DFT results

Compound  Symmetry  System  Theory  Remark  Result
ordered Hf0.5Zr0.5O2  Pc, #7  Ag substituting for Hf (AgHf), net spin 2 μB at charge +1 and 1 μB at charge 0, in a metastable form at charge 0  DD-r2SCAN + one-dimensional multiphonon theory with HSE06 coupling  the same atoms are lower as another defect; the carrier changes its orbital on the way; the host also self-traps holes; from an extrapolated curve; such values missed their lab check badly, and real capture can be far faster  hole capture cross section by direct multiphonon emission at 300 K for the defect in charge state 0 4.8e-15 cm²
zircon-type HfSiO4  -  Ti substituting for Hf (TiHf), net spin 1 μB at charge -1 and 2 μB at charge -2  HISS + one-dimensional multiphonon theory with HSE06 coupling  the carrier changes its orbital on the way; from an extrapolated curve; the repulsion is overstated; such values missed their lab check badly, and real capture can be far faster  direct multiphonon-emission cross section for conduction-band electron capture at 300 K, q = -1 1.8e-19 cm²
alpha-Al2O3  R-3c, #167  Au substituting for Al (AuAl), net spin 0 μB at charge +2 and 1 μB at charge +1  HISS + one-dimensional multiphonon theory with HSE06 coupling  such values missed their lab check badly, and real capture can be far faster  hole capture cross section by direct multiphonon emission at 300 K for the defect in charge state +1 5.7e-22 cm²
rutile GeO2  P42/mnm  Rh on Ge's site, net spin 1 μB at charge 0 and 0 μB at charge -1  HISS + one-dimensional multiphonon theory with HSE06 coupling  other routes probably dominate; such values missed their lab check badly, and real capture can be far faster  hole capture cross section by direct multiphonon emission at 300 K for the defect in charge state -1 2.3e-18 cm²
monoclinic HfO2  P21/c  Si on Hf's site next to a vacancy of O, on the O site with 3 Hf neighbours at a mean 2.08 Å, net spin 0 μB at charge -2 and 1 μB at charge -3, in a metastable form at charge -3  HISS + one-dimensional multiphonon theory with HSE06 coupling  a lower electronic state was found; it has rearranged away from the named sites; one charge is never the lowest (negative U); such values missed their lab check badly, and real capture can be far faster  direct multiphonon-emission cross section for conduction-band electron capture at 300 K, q = -2 9.3e-20 cm²
beta-Si3N4  P63/m  Tc on Si's site, net spin 2 μB at charge +1 and 1 μB at charge 0  DD-r2SCAN + one-dimensional multiphonon theory with HSE06 coupling  such values missed their lab check badly, and real capture can be far faster  hole capture cross section by direct multiphonon emission at 300 K for the defect in charge state 0 5.6e-22 cm²
rutile (TiO2)  -  Mo substituting for Ti (MoTi), net spin 2 μB at charge 0 and 3 μB at charge -1, in a metastable form at charge 0  r2SCAN + one-dimensional multiphonon theory with HSE06 coupling  the carrier changes its orbital on the way; depends on the cell's size; other routes probably dominate; such values missed their lab check badly, and real capture can be far faster  direct multiphonon-emission cross section for conduction-band electron capture at 300 K, q = 0 2.9e-18 cm²
diamond cubic Si  Fd-3m  C on Si's site next to S on Si's site, net spin 1 μB at charge +1 and 0 μB at charge 0  HISS + one-dimensional multiphonon theory with HSE06 coupling  from an extrapolated curve; other routes probably dominate; such values missed their lab check badly, and real capture can be far faster  hole capture cross section by direct multiphonon emission at 300 K for the defect in charge state 0 2e-18 cm²
bixbyite In2O3  Ia-3  N on O's site, net spin 1 μB at charge +2 and 0 μB at charge +1  r2SCAN + one-dimensional multiphonon theory with HSE06 coupling  one charge is never the lowest (negative U); the host also self-traps holes; the repulsion is overstated; depends on where the coupling is taken; such values missed their lab check badly, and real capture can be far faster  hole capture cross section by direct multiphonon emission at 300 K for the defect in charge state +1 4e-21 cm²
h-BN  -  B on the N site (BN), net spin 1 μB at charge +1 and 0 μB at charge 0  r2SCAN + one-dimensional multiphonon theory with HSE06 coupling  one vibration describes it poorly; depends on where the coupling is taken; such values missed their lab check badly, and real capture can be far faster  hole capture cross section by direct multiphonon emission at 300 K for the defect in charge state 0 7.8e-17 cm²
β-Ga2O3  C2/m  Hf on Ga's site next to a vacancy of Ga, on the Ga site with 4 O neighbours at a mean 1.84 Å and the Ga site with 4 O neighbours at a mean 1.84 Å, net spin 2 μB at charge +2 and 1 μB at charge +1  HISS + one-dimensional multiphonon theory with HSE06 coupling  one charge is never the lowest (negative U); the pair isn't bound at some charges; the carrier changes its orbital on the way; one vibration describes it poorly; other routes probably dominate; such values missed their lab check badly, and real capture can be far faster  direct multiphonon-emission cross section for conduction-band electron capture at 300 K, q = +2 9.7e-18 cm²
InGaZnO4  P2/m  Si on Ga's site next to interstitial F, with its cations ordered, net spin 1 μB at charge +1 and 0 μB at charge 0, in a metastable form at charge 0  DD-r2SCAN + one-dimensional multiphonon theory with HSE06 coupling  the same atoms are lower as another defect; one vibration describes it poorly; the carrier changes its orbital on the way; other routes probably dominate; such values missed their lab check badly, and real capture can be far faster  direct multiphonon-emission cross section for conduction-band electron capture at 300 K, q = +1 3.9e-17 cm²
rock salt MgO  -  vanadium substituting for Mg, net spin 2 μB at charge +1 and 3 μB at charge 0  HISS + one-dimensional multiphonon theory with HSE06 coupling  other routes probably dominate; such values missed their lab check badly, and real capture can be far faster  direct multiphonon-emission cross section for conduction-band electron capture at 300 K, q = +1 4.7e-23 cm²
Si2N2O  Cmc21  Ge on Si's site, net spin 1 μB at charge -1 and 0 μB at charge -2  r2SCAN + one-dimensional multiphonon theory with HSE06 coupling  one charge is never the lowest (negative U); it has rearranged away from the named sites; the same atoms are lower as another defect; one vibration describes it poorly; depends on where the coupling is taken; such values missed their lab check badly, and real capture can be far faster  direct multiphonon-emission cross section for conduction-band electron capture at 300 K, q = -1 8.7e-22 cm²